Simulation summary

DFT-HSE06 gives interstitial O near the interface of SiO2 on Si0.75Ge0.25(001) strained to Si (1.9 Å into the amorphous SiO2 from interface 1, bonded to 1 Ge + 2 Si at charge +1, bonded to 2 Si at charge -2) (remark: one site in one model; one charge is only metastable; this method missed its lab check) a thermodynamic charge-state transition energy (0/-1) from the valence band top of Si0.75Ge0.25 of 2.18 eV, a thermodynamic transition level (0/-1), energy below the conduction band edge of Si0.75Ge0.25 of -1.27 eV, a Fermi level above the amorphous SiO2 VBM at which charge states 0 and -1 have equal formation energy of 6.04 eV and a depth of the (0/-1) defect level below the conduction band edge of amorphous SiO2 of 1.43 eV.